## C vacancy near the nitrided SiO₂/4H-SiC interfaces on both polar faces, 0.8 Å into the 4H-SiC from interface 2, the C face, (000-1), of 4H-SiC against nitrided SiO2, at a site bonded to 1 O + 3 Si
DFT (r2SCAN) results
remark: one site in one model; the defect moves or rebonds away from this site; the same calculation in HSE06 missed its lab check
spacing of the (q/q−1) and (q+1/q) charge transition levels, U_eff = ε(q/q−1) − ε(q+1/q), at q = +1: 0.04 eV